Q: What does r2SCAN meta-GGA give for TiW (space group P21/m)?
A: The reflectivity at 450 nm is 50 %, the reflectivity at 550 nm is 51 %, the reflectivity at 633 nm is 54 % and the reflectivity at 650 nm is 55 %.

Task: estimate the r2SCAN meta-GGA result for YRhAg2 (space group I4/mmm).
Answer: reflectivity at 450 nm 47 %, reflectivity at 550 nm 45 %, reflectivity at 633 nm 48 % and reflectivity at 650 nm 48 %

Task: estimate the r2SCAN meta-GGA result for Ir8Cu (space group I4/mmm).
Answer: reflectivity at 450 nm 73 %, reflectivity at 550 nm 75 %, reflectivity at 633 nm 76 % and reflectivity at 650 nm 76 %

Task: estimate the r2SCAN meta-GGA result for Au1 Pt1 Rh1 Zr1 (space group Pmmm, #47).
Answer: reflectivity at 450 nm 62 %, reflectivity at 550 nm 63 %, reflectivity at 633 nm 61 % and reflectivity at 650 nm 60 %

Task: estimate the r2SCAN meta-GGA result for Au5 H2 Rb7 (space group Immm, #71).
Answer: reflectivity at 450 nm 14 %, reflectivity at 550 nm 6 %, reflectivity at 633 nm 5 % and reflectivity at 650 nm 7 %

Q: What does r2SCAN meta-GGA give for Ag3 Ba2 Mg1 Zn4 (space group P-4m2, #115)?
A: The reflectivity at 450 nm is 61 %, the reflectivity at 550 nm is 68 %, the reflectivity at 633 nm is 76 % and the reflectivity at 650 nm is 77 %.

Task: estimate the r2SCAN meta-GGA result for Mg2 Pt2 Sr1 (space group I4/mmm, #139).
Answer: reflectivity at 450 nm 50 %, reflectivity at 550 nm 52 %, reflectivity at 633 nm 46 % and reflectivity at 650 nm 45 %

Q: What does r²SCAN+rVV10 give for Ag1 Au1 Te2 (space group Immm, #71)?
A: The reflectivity at 450 nm is 39 %, the reflectivity at 550 nm is 42 %, the reflectivity at 633 nm is 44 % and the reflectivity at 650 nm is 44 %.

Q: What does r2SCAN meta-GGA give for LaGe3 (space group P63/mmc)?
A: The reflectivity at 450 nm is 60 %, the reflectivity at 550 nm is 65 %, the reflectivity at 633 nm is 63 % and the reflectivity at 650 nm is 62 %.

Q: What does r2SCAN meta-GGA give for Rh2 Si2 U1 (space group I4/mmm, #139)?
A: The reflectivity at 450 nm is 46 %, the reflectivity at 550 nm is 53 %, the reflectivity at 633 nm is 57 % and the reflectivity at 650 nm is 57 %.

Q: What does r2SCAN meta-GGA give for Ag2 Ca1 Ga1 (space group R-3m, #166)?
A: The reflectivity at 450 nm is 38 %, the reflectivity at 550 nm is 68 %, the reflectivity at 633 nm is 75 % and the reflectivity at 650 nm is 77 %.

Q: What does r²SCAN+rVV10 give for La1 Te6 Y1 (space group Amm2, #38)?
A: The reflectivity at 450 nm is 31 %, the reflectivity at 550 nm is 45 %, the reflectivity at 633 nm is 63 % and the reflectivity at 650 nm is 64 %.